Compound & Symmetry & Case & Functional & Remark & Electron affinity [eV] & observed \\
\hline
Ga3PAsSb & P3m1, No. 156 & (11-20)-oriented surface, 6.2 Å film & DFT-LDA & - & 4.78 & - \\
Bi2Te2Se & R-3m & sheet, 2 layers & DFT-LDA & - & 4.81 & - \\
SrCaH4 & Pmn21 & (100) surface, 5.6 Å film & optB88-vdW & - & 0.91 & - \\
Ga3Al3As2PSb3 & P31m, No. 157 & (10-10)-oriented surface, 18.8 Å film & DFT (PBE) & - & 4.02 & - \\
WS2 & - & neutral W on the S site in a sheet, 36-atom cell & DFT (PBEsol) & doubtful & 4.71 & - \\
GaAl5N6 & P31m & (10-10) surface, 4.7 Å film & WC & - & 3.45 & - \\
GaAl3PAs3 & R3m, No. 160 & (11-20)-oriented surface, 6.0 Å film & PBE+D3(BJ) & - & 4.87 & - \\
Ta2O5 & Cmmm, No. 65 & (010)-oriented surface, 13.1 Å film & r2SCAN meta-GGA & - & 4.59 & Ta2O5 (phase not stated): electron affinity 3.2 eV \\
MgZn2SeTe2 & Imm2, No. 44 & (010)-oriented surface, 6.4 Å film & HSE06@PBE & - & 3.43 & - \\
In6Te5S & - & ultrathin sheet & HSE06 hybrid DFT & doubtful & 3.82 & - \\
ZrSSe & P3m1, No. 156 & ultrathin sheet, 3 layers & SCAN & doubtful & 5.22 & - \\
W2MoS6 & Cm & sheet, 2 layers & DFT (PBE) & doubtful & 3.97 & - \\
beta-V2O5 & P21/m & sheet, 1 layer & r2SCAN meta-GGA & - & 7.30 & V2O5 (Pmmn): electron affinity 6.46 eV \\
Ga3AsSb2 & I-4m2 & (100) surface, 8.5 Å film & HSE06 hybrid DFT & - & 3.81 & - \\
In2GaP3 & Imm2 & (100) surface, 8.0 Å film & HSE06@PBE & - & 3.70 & - \\
ordered TaAs0.5P0.5 & Imm2, No. 44 & (010)-oriented surface, 3.4 Å film & DFT-LDA & - & 5.04 & - \\
CdHgS2 & Pmn21 & (100) surface, 4.2 Å film & DFT-LDA & - & 4.14 & - \\
rhombohedral Bi2Se3 & R-3m, No. 166 & ultrathin sheet, 2 layers & HSE06@PBE & - & 4.94 & - \\
MnBi2Te4 & - & ultrathin sheet, under +0.8% of biaxial strain in its plane & WC & - & 3.94 & - \\
α-NaFeO2-type KBiS2 & - & (11-20)-oriented surface, 4.2 Å film & HSE06@PBE & - & 1.99 & - \\
Pb3Sn2Se2Te3 & Imm2 & (010) surface, 6.3 Å film & DFT-LDA & - & 3.48 & - \\
Sc2Sb2Se4TeS & - & ultrathin sheet & HSE06 hybrid DFT & doubtful & 3.71 & - \\
MgHf2O5 & Cmcm, No. 63 & (001)-oriented surface, 10.4 Å film & HSE06@PBE & - & 1.50 & - \\
In2GaAs3 & I-4m2, No. 119 & (100)-oriented surface, 4.2 Å film & PW91 & - & 3.93 & - \\
Bi2Te3 & R-3m, No. 166 & ultrathin sheet, 2 layers & r2SCAN+D3(BJ) & - & 4.34 & Bi2Te3 (R-3m): electron affinity 5.2 eV \\
CdHgZnTe3 & Imm2 & (010) surface, 9.2 Å film & DFT (PBE) & - & 4.07 & - \\
SnSe2 & - & Bi incorporated on the Sn sublattice in a sheet, 14.3% Bi & HSE03 & - & 6.13 & - \\
FeSiO3 & C2/c & (001) surface, 9.9 Å film & PBE0 & - & 4.19 & - \\
R-Nb2O5 & - & (100)-oriented surface, 6.5 Å film & DFT (PBE) & - & 3.88 & Nb2O5 (phase not stated): electron affinity 4.33 eV \\
thorite (ThSiO4) & - & (110)-oriented surface, 12.6 Å film & DFT-LDA & - & 3.15 & - \\
LaVN2F2 & Imma & (110) surface, 10.7 Å film & DFT (PBE) & - & 3.92 & - \\
ordered In0.6Al0.4P & R3m, No. 160 & (11-20)-oriented surface, 8.2 Å film & DFT (PBEsol) & - & 4.07 & - \\